Relaxed structures from a DFT study of W on Si's site at the Frank partial of interstitial type in Si (Fd-3m)

They can include metastable forms and reference structures, such as a clean host or a free molecule. Learned potentials proposed many of the starting structures, and made any amorphous part.

The defect in the dipole's cell (Si623W, charge +2), relaxed in r2SCAN:
624
Lattice="20.0514 -20.3168 -0.0005 20.2121 20.3168 -0.0013 0 0 15.3992" pbc="T T T"
Si 25.358 -12.389 0.013
Si 25.379 -10.043 0.039
Si 18.662 -9.747 0.023
Si 14.128 -9.148 0.019
Si 20.914 -8.995 0.032
Si 14.145 -6.759 0.048
Si 30.006 -4.149 0.037
Si 29.93 4.299 0.03
Si 23.327 5.922 0.047
Si 29.976 6.663 0.003
Si 25.555 6.808 0.028
Si 18.799 9.015 0.026
Si 25.577 9.198 -0.001
Si 21.046 9.771 0.009
Si 14.326 10.032 0.043
Si 14.342 12.373 0.009
Si 27.665 -9.518 0.072
Si 27.669 -7.13 0.069
Si 20.95 -6.641 0.059
Si 29.932 -6.557 0.058
Si 16.382 -5.891 0.063
Si 23.237 -5.946 0.063
Si 23.304 -3.565 0.083
Si 16.396 -3.513 0.106
Si 11.805 -2.81 0.119
Si 25.614 -2.848 0.077
Si 18.678 -2.735 0.104
Si 25.685 -0.414 0.123
Si 21.011 0.381 0.148
Si 27.943 0.566 0.128
Si 21.043 2.753 0.097
Si 27.857 3.013 0.058
Si 23.317 3.543 0.082
Si 16.454 3.597 0.118
Si 16.496 5.971 0.08
Si 9.773 6.553 0.116
Si 18.774 6.665 0.06
Si 12.039 7.129 0.098
Si 12.038 9.51 0.073
Si 18.73 -0.365 0.164
W 30.233 -0.29 0.167
Si 14.165 2.888 0.15
Si 9.752 4.156 0.168
Si 14.178 0.469 0.265
Si 11.913 -0.296 0.423
Si 8.285 -1.338 1.478
Si 5.997 -1.138 1.607
Si 31.393 1.444 1.585
Si 33.639 -1.119 1.671
Si 5.931 1.124 1.671
Si 33.674 1.158 1.719
Si 22.062 18.35 1.749
Si 19.725 -19.148 1.788
Si 6.384 -4.763 1.848
Si 8.503 -3.633 1.846
Si 35.767 -1.951 1.76
Si 3.818 1.956 1.762
Si 37.788 1.984 1.794
Si 22.126 16.009 1.842
Si 19.911 19.156 1.773
Si 24.108 -16.06 1.881
Si 17.556 -15.99 1.875
Si 19.752 -15.197 1.879
Si 26.438 -13.251 1.937
Si 13.094 -13.175 1.903
Si 19.757 -12.864 1.913
Si 15.276 -12.212 1.914
Si 21.994 -12.136 1.923
Si 15.286 -9.856 1.94
Si 10.813 -9.555 1.915
Si 10.862 -7.177 1.9
Si 33.357 -4.769 1.91
Si 35.638 -4.26 1.877
Si 31.187 3.742 1.909
Si 6.354 4.739 1.9
Si 33.319 4.817 1.881
Si 28.824 7.26 1.939
Si 22.195 9.035 1.937
Si 28.884 9.635 1.917
Si 17.686 9.81 1.949
Si 24.42 9.898 1.923
Si 17.707 12.146 1.913
Si 24.43 12.254 1.889
Si 19.939 12.88 1.896
Si 13.26 13.227 1.935
Si 26.613 13.227 1.875
Si 19.935 15.211 1.861
Si 28.741 -10.442 2.002
Si 22.023 -9.797 1.954
Si 24.301 -9.168 1.966
Si 17.516 -9.005 1.951
Si 31.003 -7.494 1.984
Si 24.334 -6.798 1.987
Si 17.538 -6.644 1.982
Si 26.621 -6.18 1.997
Si 12.987 -6.022 1.977
Si 19.805 -5.87 1.987
Si 26.681 -3.757 2.004
Si 12.975 -3.588 2.034
Si 19.846 -3.506 2.017
Si 28.985 -3.144 2.007
Si 22.146 -2.776 2.013
Si 15.238 -2.735 2.038
Si 22.208 -0.401 2.048
Si 17.601 2.794 2.043
Si 24.478 2.771 2.012
Si 19.889 3.529 2.02
Si 26.709 3.669 2.022
Si 19.918 5.892 1.987
Si 26.709 6.097 1.968
Si 13.107 6.197 2.026
Si 22.177 6.673 1.971
Si 15.389 6.813 2.003
Si 8.692 7.492 2.024
Si 15.413 9.174 1.97
Si 10.956 10.438 1.995
Si 17.583 0.419 2.095
Si 24.509 0.375 2.063
Si 10.787 3.15 2.127
Si 13.068 3.791 2.066
Si 15.313 -0.341 2.16
Si 29.002 -0.658 2.365
Si 10.868 0.714 2.425
Si 8.81 -0.066 3.342
Si 30.955 0.14 3.497
Si 5.017 -1.926 3.555
Si 7.13 1.595 3.592
Si 20.724 -18.341 3.725
Si 32.561 -1.58 3.656
Si 2.86 -1.159 3.663
Si 36.79 -1.148 3.687
Si 2.816 1.155 3.69
Si 36.791 1.169 3.713
Si 34.641 1.949 3.657
Si 18.886 18.352 3.696
Si 20.821 -15.999 3.8
Si 23.04 -15.262 3.81
Si 16.463 -15.219 3.804
Si 16.435 -12.896 3.836
Si 23.076 -12.947 3.846
Si 18.648 -12.091 3.842
Si 11.964 -10.214 3.839
Si 9.711 -6.532 3.817
Si 5.18 -4.216 3.765
Si 9.73 -4.141 3.795
Si 32.276 -3.878 3.818
Si 7.433 3.88 3.821
Si 34.506 4.246 3.802
Si 29.989 6.596 3.843
Si 32.129 7.737 3.831
Si 27.735 10.268 3.844
Si 21.052 12.111 3.824
Si 27.786 12.632 3.811
Si 16.616 12.948 3.835
Si 23.262 12.925 3.81
Si 23.223 15.246 3.772
Si 16.651 15.263 3.805
Si 18.861 16.008 3.783
Si 25.357 -12.39 3.863
Si 25.377 -10.045 3.89
Si 18.658 -9.75 3.873
Si 27.663 -9.519 3.923
Si 14.127 -9.153 3.868
Si 20.908 -9.002 3.882
Si 27.664 -7.132 3.924
Si 14.146 -6.762 3.897
Si 20.939 -6.65 3.91
Si 29.929 -6.558 3.921
Si 23.221 -5.961 3.916
Si 16.383 -5.892 3.91
Si 29.964 -4.151 3.946
Si 23.277 -3.584 3.938
Si 25.572 -2.875 3.945
Si 18.683 -2.736 3.946
Si 21.045 2.751 3.945
Si 27.907 2.877 3.935
Si 23.318 3.537 3.937
Si 29.968 4.207 3.852
Si 23.328 5.919 3.899
Si 16.497 5.969 3.929
Si 18.775 6.664 3.909
Si 25.554 6.811 3.893
Si 12.038 7.131 3.945
Si 18.8 9.015 3.875
Si 25.576 9.2 3.856
Si 12.037 9.514 3.919
Si 21.047 9.77 3.859
Si 14.324 10.035 3.892
Si 14.341 12.377 3.86
Si 16.399 -3.513 3.952
Si 11.805 -2.811 3.97
Si 25.585 -0.451 4.037
Si 18.744 -0.365 3.998
Si 21.034 0.379 3.973
Si 14.166 2.887 3.998
Si 16.454 3.595 3.966
Si 9.75 4.156 4.017
Si 9.772 6.554 3.964
Si 14.178 0.468 4.112
Si 27.851 0.361 4.177
Si 11.913 -0.297 4.271
Si 8.281 -1.337 5.329
Si 5.992 -1.137 5.46
Si 5.926 1.125 5.524
Si 31.401 1.383 5.505
Si 35.838 -1.953 5.636
Si 33.737 -1.108 5.588
Si 33.679 1.156 5.571
Si 3.811 1.954 5.62
Si 22.058 18.353 5.594
Si 19.905 19.158 5.62
Si 19.705 -19.147 5.651
Si 24.105 -16.063 5.733
Si 17.547 -15.994 5.726
Si 19.744 -15.204 5.73
Si 6.384 -4.762 5.702
Si 33.338 -4.748 5.746
Si 35.629 -4.257 5.726
Si 8.503 -3.632 5.698
Si 37.764 1.979 5.662
Si 6.351 4.737 5.749
Si 33.31 4.8 5.739
Si 24.428 12.257 5.74
Si 19.939 12.882 5.744
Si 26.613 13.228 5.733
Si 19.938 15.213 5.71
Si 22.127 16.012 5.691
Si 26.435 -13.254 5.787
Si 13.087 -13.191 5.755
Si 19.749 -12.872 5.764
Si 15.269 -12.222 5.765
Si 21.985 -12.145 5.774
Si 15.28 -9.865 5.79
Si 22.012 -9.809 5.804
Si 10.814 -9.567 5.763
Si 24.288 -9.184 5.817
Si 17.509 -9.012 5.801
Si 31.004 -7.507 5.836
Si 10.864 -7.186 5.75
Si 24.314 -6.82 5.839
Si 17.529 -6.651 5.832
Si 12.988 -6.027 5.826
Si 19.793 -5.879 5.838
Si 31.191 3.685 5.756
Si 19.917 5.89 5.836
Si 26.718 6.061 5.813
Si 22.177 6.672 5.821
Si 28.839 7.221 5.78
Si 22.194 9.034 5.788
Si 15.414 9.171 5.816
Si 28.892 9.604 5.763
Si 17.686 9.809 5.797
Si 24.418 9.902 5.776
Si 10.956 10.429 5.843
Si 17.708 12.145 5.761
Si 13.256 13.241 5.778
Si 28.739 -10.448 5.852
Si 26.595 -6.206 5.852
Si 26.636 -3.797 5.869
Si 12.977 -3.592 5.883
Si 19.829 -3.516 5.868
Si 28.915 -3.158 5.899
Si 22.119 -2.787 5.867
Si 15.241 -2.737 5.885
Si 22.148 -0.411 5.911
Si 17.589 0.417 5.934
Si 24.417 0.354 5.936
Si 17.6 2.792 5.891
Si 24.473 2.753 5.864
Si 19.887 3.526 5.867
Si 26.727 3.622 5.861
Si 13.069 3.789 5.913
Si 13.107 6.195 5.872
Si 15.389 6.81 5.85
Si 8.69 7.488 5.873
Si 15.317 -0.343 6.003
Si 10.787 3.15 5.976
Si 28.851 -0.713 6.181
Si 10.871 0.713 6.273
Si 8.815 -0.066 7.189
Si 30.821 0.058 7.323
Si 5.007 -1.921 7.406
Si 7.137 1.595 7.437
Si 32.512 -1.597 7.486
Si 2.845 -1.158 7.517
Si 2.801 1.155 7.548
Si 20.705 -18.347 7.588
Si 5.176 -4.21 7.614
Si 9.732 -4.145 7.644
Si 36.831 -1.145 7.561
Si 36.744 1.168 7.585
Si 34.576 1.931 7.554
Si 16.651 15.26 7.648
Si 23.221 15.25 7.623
Si 18.861 16.008 7.631
Si 18.915 18.352 7.561
Si 20.812 -16.004 7.653
Si 23.032 -15.268 7.661
Si 16.453 -15.231 7.659
Si 23.069 -12.954 7.696
Si 16.424 -12.908 7.688
Si 25.35 -12.4 7.713
Si 18.638 -12.101 7.693
Si 11.961 -10.227 7.69
Si 25.368 -10.057 7.74
Si 18.648 -9.76 7.723
Si 14.122 -9.161 7.719
Si 20.897 -9.014 7.732
Si 14.143 -6.769 7.748
Si 9.713 -6.537 7.665
Si 32.25 -3.894 7.665
Si 7.434 3.88 7.67
Si 29.959 4.157 7.702
Si 34.494 4.232 7.662
Si 23.328 5.917 7.747
Si 29.994 6.555 7.695
Si 25.559 6.802 7.731
Si 32.123 7.722 7.682
Si 18.799 9.014 7.724
Si 25.58 9.192 7.7
Si 21.044 9.772 7.708
Si 14.326 10.032 7.735
Si 27.747 10.246 7.692
Si 21.049 12.113 7.673
Si 14.345 12.373 7.696
Si 27.792 12.616 7.661
Si 16.619 12.945 7.683
Si 23.257 12.929 7.659
Si 27.655 -9.535 7.773
Si 27.651 -7.155 7.774
Si 20.924 -6.663 7.76
Si 29.919 -6.588 7.77
Si 23.202 -5.979 7.768
Si 16.378 -5.897 7.762
Si 29.935 -4.195 7.786
Si 23.244 -3.604 7.792
Si 16.394 -3.518 7.804
Si 25.527 -2.903 7.801
Si 11.807 -2.812 7.819
Si 18.674 -2.74 7.8
Si 20.993 0.377 7.832
Si 21.037 2.749 7.794
Si 27.886 2.823 7.791
Si 14.166 2.886 7.847
Si 23.312 3.536 7.781
Si 16.454 3.593 7.815
Si 16.497 5.967 7.778
Si 9.772 6.552 7.814
Si 18.773 6.663 7.757
Si 12.04 7.125 7.792
Si 12.04 9.504 7.764
Si 25.499 -0.48 7.894
Si 18.719 -0.368 7.853
Si 9.751 4.155 7.866
Si 27.746 0.284 7.994
Si 14.183 0.467 7.96
Si 11.918 -0.298 8.12
Si 8.284 -1.337 9.175
Si 5.995 -1.137 9.306
Si 33.715 -1.13 9.409
Si 5.937 1.125 9.37
Si 31.226 1.267 9.419
Si 19.676 -19.148 9.514
Si 6.384 -4.76 9.546
Si 8.503 -3.632 9.544
Si 35.825 -1.955 9.48
Si 33.538 1.128 9.452
Si 3.824 1.954 9.462
Si 37.721 1.97 9.535
Si 22.124 16.012 9.543
Si 22.057 18.353 9.458
Si 19.904 19.159 9.492
Si 24.106 -16.063 9.581
Si 17.535 -16.003 9.582
Si 19.734 -15.211 9.583
Si 26.435 -13.256 9.637
Si 13.073 -13.214 9.607
Si 19.74 -12.88 9.615
Si 15.257 -12.234 9.616
Si 21.976 -12.155 9.624
Si 15.275 -9.875 9.641
Si 10.814 -9.574 9.613
Si 10.863 -7.191 9.6
Si 33.351 -4.777 9.569
Si 35.633 -4.262 9.566
Si 31.171 3.605 9.615
Si 6.352 4.736 9.599
Si 33.286 4.769 9.593
Si 28.855 7.188 9.637
Si 22.193 9.035 9.634
Si 28.899 9.58 9.619
Si 17.686 9.808 9.646
Si 24.416 9.903 9.616
Si 17.707 12.144 9.611
Si 24.427 12.258 9.585
Si 19.938 12.882 9.595
Si 13.262 13.219 9.616
Si 26.611 13.23 9.572
Si 19.935 15.214 9.56
Si 28.739 -10.453 9.702
Si 22 -9.821 9.655
Si 24.275 -9.202 9.667
Si 17.504 -9.019 9.652
Si 31.011 -7.532 9.675
Si 24.292 -6.844 9.69
Si 17.525 -6.657 9.684
Si 26.569 -6.244 9.702
Si 12.986 -6.029 9.676
Si 19.788 -5.884 9.691
Si 26.589 -3.85 9.715
Si 12.976 -3.593 9.734
Si 19.822 -3.521 9.723
Si 28.857 -3.241 9.724
Si 22.109 -2.79 9.724
Si 15.239 -2.737 9.738
Si 17.597 2.793 9.742
Si 24.46 2.754 9.71
Si 19.883 3.527 9.717
Si 26.713 3.63 9.692
Si 19.915 5.891 9.685
Si 26.715 6.061 9.656
Si 13.107 6.194 9.723
Si 22.174 6.674 9.666
Si 15.389 6.81 9.699
Si 8.69 7.485 9.724
Si 15.413 9.171 9.663
Si 10.959 10.413 9.689
Si 22.113 -0.413 9.765
Si 17.582 0.418 9.794
Si 24.364 0.356 9.784
Si 10.787 3.149 9.825
Si 13.069 3.789 9.764
Si 28.707 -0.821 9.933
Si 15.313 -0.343 9.859
Si 10.873 0.713 10.121
Si 8.816 -0.069 11.037
Si 30.655 -0.278 11.161
Si 5.02 -1.925 11.255
Si 32.529 -1.674 11.31
Si 7.14 1.594 11.288
Si 20.732 -18.344 11.418
Si 2.862 -1.159 11.368
Si 36.779 -1.15 11.426
Si 2.823 1.153 11.387
Si 36.664 1.165 11.45
Si 34.461 1.917 11.431
Si 18.878 18.356 11.42
Si 20.819 -16.002 11.499
Si 23.038 -15.265 11.51
Si 16.439 -15.238 11.512
Si 23.072 -12.952 11.545
Si 16.417 -12.913 11.539
Si 18.633 -12.104 11.544
Si 11.961 -10.231 11.54
Si 9.711 -6.532 11.51
Si 5.178 -4.215 11.462
Si 9.731 -4.141 11.492
Si 32.285 -3.961 11.495
Si 7.435 3.879 11.52
Si 34.472 4.223 11.52
Si 32.121 7.715 11.535
Si 25.574 9.204 11.542
Si 27.737 10.262 11.524
Si 21.05 12.111 11.522
Si 14.344 12.368 11.546
Si 27.787 12.628 11.501
Si 16.617 12.944 11.533
Si 23.26 12.925 11.508
Si 23.222 15.246 11.471
Si 16.651 15.259 11.494
Si 18.857 16.01 11.48
Si 25.352 -12.399 11.564
Si 25.37 -10.056 11.59
Si 18.648 -9.762 11.574
Si 27.656 -9.536 11.625
Si 14.122 -9.163 11.569
Si 20.898 -9.013 11.583
Si 27.658 -7.156 11.622
Si 14.142 -6.769 11.598
Si 20.927 -6.662 11.612
Si 29.932 -6.618 11.605
Si 23.206 -5.975 11.619
Si 16.378 -5.897 11.613
Si 29.969 -4.242 11.59
Si 23.252 -3.601 11.646
Si 25.537 -2.894 11.647
Si 21.034 2.752 11.645
Si 27.866 2.834 11.613
Si 23.306 3.542 11.627
Si 29.977 4.086 11.579
Si 23.324 5.922 11.594
Si 16.496 5.97 11.629
Si 30.009 6.514 11.565
Si 18.774 6.664 11.609
Si 25.549 6.817 11.565
Si 12.04 7.125 11.645
Si 18.799 9.014 11.575
Si 12.04 9.505 11.619
Si 21.045 9.77 11.558
Si 14.327 10.028 11.585
Si 16.393 -3.517 11.656
Si 11.806 -2.81 11.668
Si 18.674 -2.738 11.654
Si 25.471 -0.472 11.719
Si 18.721 -0.367 11.714
Si 20.997 0.38 11.697
Si 14.166 2.888 11.699
Si 16.454 3.596 11.667
Si 9.752 4.155 11.716
Si 9.773 6.552 11.664
Si 27.691 0.327 11.772
Si 14.18 0.469 11.813
Si 11.916 -0.296 11.971
Si 8.288 -1.337 13.027
Si 5.999 -1.138 13.157
Si 29.374 -0.595 13.231
Si 5.939 1.124 13.22
Si 19.711 -19.15 13.333
Si 35.756 -1.953 13.344
Si 33.616 -1.167 13.294
Si 3.826 1.955 13.31
Si 37.768 1.978 13.332
Si 22.063 18.349 13.3
Si 19.911 19.155 13.329
Si 24.109 -16.062 13.431
Si 17.552 -15.995 13.424
Si 19.748 -15.2 13.428
Si 10.862 -7.181 13.446
Si 6.384 -4.762 13.397
Si 33.36 -4.798 13.429
Si 35.634 -4.269 13.416
Si 8.503 -3.633 13.394
Si 33.492 1.095 13.366
Si 6.354 4.737 13.45
Si 28.889 9.616 13.449
Si 24.428 12.255 13.437
Si 19.938 12.88 13.444
Si 26.612 13.228 13.422
Si 19.934 15.211 13.408
Si 22.125 16.008 13.392
Si 26.437 -13.255 13.487
Si 13.074 -13.198 13.464
Si 19.754 -12.867 13.462
Si 15.261 -12.228 13.469
Si 21.991 -12.137 13.473
Si 15.278 -9.868 13.492
Si 22.022 -9.798 13.504
Si 10.812 -9.561 13.456
Si 24.302 -9.167 13.516
Si 17.508 -9.014 13.502
Si 31.007 -7.521 13.535
Si 24.34 -6.796 13.535
Si 17.53 -6.652 13.534
Si 26.63 -6.17 13.544
Si 12.986 -6.025 13.525
Si 19.794 -5.877 13.541
Si 26.715 -3.742 13.545
Si 29.033 -3.115 13.48
Si 26.697 3.677 13.506
Si 33.284 4.783 13.458
Si 19.916 5.892 13.536
Si 26.704 6.098 13.49
Si 22.175 6.674 13.518
Si 28.834 7.234 13.455
Si 22.193 9.035 13.486
Si 15.412 9.174 13.517
Si 17.686 9.809 13.498
Si 24.418 9.899 13.469
Si 10.957 10.42 13.546
Si 17.707 12.145 13.462
Si 13.263 13.204 13.474
Si 28.74 -10.452 13.553
Si 12.975 -3.59 13.583
Si 19.831 -3.514 13.574
Si 22.123 -2.781 13.575
Si 15.238 -2.735 13.588
Si 22.146 -0.405 13.628
Si 17.582 0.42 13.649
Si 24.413 0.371 13.643
Si 17.599 2.795 13.594
Si 24.463 2.769 13.554
Si 19.886 3.529 13.571
Si 31.162 3.638 13.558
Si 13.069 3.791 13.615
Si 13.107 6.197 13.576
Si 15.389 6.813 13.551
Si 8.691 7.486 13.575
Si 15.312 -0.341 13.711
Si 10.787 3.151 13.676
Si 10.871 0.715 13.973
Si 31.29 1.326 14.13
Si 8.816 -0.068 14.89
Si 5.017 -1.925 15.104
Si 7.137 1.594 15.14
Si 32.331 -1.625 15.173
Si 2.859 -1.159 15.214
Si 2.819 1.155 15.233
Si 34.639 1.927 15.208
Si 20.729 -18.34 15.261
Si 20.822 -15.998 15.347
Si 5.178 -4.215 15.313
Si 9.73 -4.141 15.343
Si 36.802 -1.16 15.251
Si 36.8 1.156 15.257
Si 23.222 15.245 15.322
Si 16.647 15.26 15.349
Si 18.859 16.002 15.331
Si 18.895 18.346 15.255
Si 23.042 -15.26 15.358
Si 16.466 -15.222 15.354
Si 16.435 -12.899 15.386
Si 23.078 -12.945 15.394
Si 18.649 -12.09 15.391
Si 11.963 -10.198 15.388
Si 9.711 -6.533 15.362
Si 32.333 -3.938 15.36
Si 7.435 3.88 15.371
Si 34.513 4.229 15.352
Si 32.128 7.759 15.386
Si 27.74 10.26 15.378
Si 21.05 12.111 15.373
Si 27.787 12.626 15.353
Si 16.617 12.945 15.385
Si 23.261 12.924 15.359
